{"compound": "orthorhombic NiTm2BaO5", "space_group": "Immm", "method": "r2SCAN+U", "K/G": 1.87, "longitudinal wave speed c_L [km/s]": 5.54, "speed of sound (transverse waves) [km/s]": 3.10, "mean acoustic wave velocity [km/s]": 3.45, "Debye temperature T_D [K]": 434, "minimum lattice thermal conductivity [W m⁻¹ K⁻¹]": 1.2}
{"compound": "cubic AgK3", "space_group": "Fm-3m", "method": "r2SCAN", "remark": "metallic, and in good metals electrons carry most of the heat", "K/G": 4.20, "longitudinal wave speed c_L [km/s]": 2.07, "speed of sound (transverse waves) [km/s]": 0.88, "mean acoustic wave velocity [km/s]": 1.00, "Debye temperature T_D [K]": 84, "minimum lattice thermal conductivity [W m⁻¹ K⁻¹]": 0.17}